According to r2SCAN on HSE06 geometries, an Y–Zr defect pair (Y_Al–Zr_Al) in 2H-AlN (charge -1, spin 1, about Cs symmetry, nucleus: Al with 4 N at 1.86 to 1.89 Å, 2.91 Å from the atom with the most spin, mean of 2 alike) (remark: sensitive to the k-mesh; the sign means little, as η is near 1) has a quadrupole coupling eQVzz/h of ²⁷Al of -3.21 MHz.